First-principles data

At the scalar-relativistic Hartree-Fock level, an isolated neutral Be–Al atom pair (lowest state found, referenced to the free atoms) (remark: not checked against measurements) shows an interaction energy (0.05 Å apart) of 10735.5 eV, an interaction energy (0.07 Å apart) of 6878.3 eV, an interaction energy (0.1 Å apart) of 4117.1 eV, an interaction energy (0.125 Å apart) of 2899.0 eV, an interaction energy (0.15 Å apart) of 2136.7 eV and an interaction energy (0.2 Å apart) of 1285.7 eV.
At the r2SCAN+rVV10 level, Sc-alloyed layered hexagonal GaN (buckling fixed at zero) with an overall Sc cation fraction of 16.7% and doped and undoped layers alternating along the c axis (no applied stress or strain, modeled with a Ga₄₀Sc₈N₄₈ cell) shows a volume per cation site of 22.72 Å³ and a c/a ratio of 1.355.
At the HSE level, interstitial O in 4H-SiC [P63mc] (4H polytype, charge -2) shows an on-site force constant of O (softest direction) of 23.5 eV/Å², an on-site force constant of O (intermediate direction) of 23.5 eV/Å² and an on-site force constant of O (stiffest direction) of 26.9 eV/Å².
At the CCSD(T)//ωB97X-D3(BJ) level, the reaction of TiBr₄ with H₂O₂ to form Ti(OOH)Br₃ and HBr in the gas phase (remark: the same calculation in ωB97M-V missed its lab check on transition metals' reaction enthalpies) shows a reaction enthalpy at 298 K of -7.6 kJ/mol.
At the LAK ΔSCF on r2SCAN geometries level, a Ga atom (with a share of the trapped electrons; neighbours O at 1.95, 1.98 and 2.02 Å; nearest metal In at 2.84 Å; 4.28 Å from the defect) at an O vacancy holding one H (charge -1; as H on metal; the missing O was bonded to 1 In and 2 Ga; nearest metals Ga at 1.6 Å, Ga at 2.2 Å, In at 2.5 Å, Ga at 2.7 Å and Ga at 3.5 Å) in amorphous In-Ga-Zn oxide (In:Ga:Zn = 2:3:1) (remark: not checked against measurements; a learned potential made the glass; it may ionize in a larger cell; metals trap two of the electrons, and in HSE06 such forms are almost never as stable as charge +1; without the cell's charged background, about 0.2 eV higher per unit of positive charge) shows a core-level Ga 2p binding-energy shift (relative to its element's mean in the defect-free film) of -0.63 eV.
At the r²SCAN level, titanium (Ti) [No. 194] (pure shear stress on the (0001) plane in the [11̄00] direction) (remark: in r2SCAN the structure is unstable, or nearly so, even before it's strained; sensitive to the electronic smearing) shows a true shear stress (at 19.2% shear strain) of 6.43 GPa, a true shear stress (at 20.1% shear strain) of 6.34 GPa and a true shear stress (at 21% shear strain) of -0.60 GPa.
According to rev-vdW-DF2//r2SCAN+rVV10, SiH2(NEt2)2 adsorbed on amorphous Si3N4 with 4.3 NH2 and 4.3 NH per nm² (molecular adsorption, coverage 0.43 nm⁻²) (remark: not checked against measurements; one small patch, and a learned potential made the glass; the surface is metastable, as it has a lower form) has an adsorption energy (negative if bound) of -0.80 eV.
According to r2SCAN+rVV10, a single Ru adatom on S-covered Co(0001) (θ_S = 0.25 ML) (remark: this method missed its lab check on metal adatoms; the added element's arrangement is assumed) has an adsorption energy from the free atom (negative if bound) of -5.658 eV.
At the r²SCAN level, the Se_O defect in α-alumina (total spin moment of 0 μB in the +4 charge state and 1 μB in the +3 charge state) (remark: it has rearranged away from the named sites; one charge is never the lowest (negative U); an unsure charge correction; such values missed their lab check) shows an emission width at 0 K (electron capture at charge +4) of 0.67 eV.
At the harmonic transition-state theory on r2SCAN+rVV10//rev-vdW-DF2 level, the elementary step H₂O* + I* → HI* + OH* on Ni(111) (remark: the same calculation in rev-vdW-DF2 missed its lab check on barriers) shows a log10 of the forward rate constant in s⁻¹ (200 °C, per site at unit coverages) of -6.9, a log10 of the forward rate constant in s⁻¹ (300 °C, per site at unit coverages) of -3.7, a log10 of the forward rate constant in s⁻¹ (400 °C, per site at unit coverages) of -1.4 and a log10 of the backward rate constant in s⁻¹ (300 °C, per site at unit coverages) of 9.5.
At the r²SCAN level, Te solute at the Σ5(210)[001] STGB in fcc Cu (substituted for the most compressed Cu atom, one solute atom per 0.86 nm² of grain boundary) (remark: this method missed its lab check) shows a segregation energy from a substitutional site in bulk Cu (negative if bound) of 0.00 eV.
According to RPBE//r2SCAN+rVV10, the reaction Cl* + H* → HCl(g) (recombinative desorption) at an adatom and the nearest rest atom (N-H and Ga-Cl) on otherwise H-covered GaN(0001)-2×2 with N adatoms (1.05 nm² cell) (remark: r2SCAN+rVV10 missed its lab check on barriers; no saddle was found) has an activation barrier of 3.74 eV.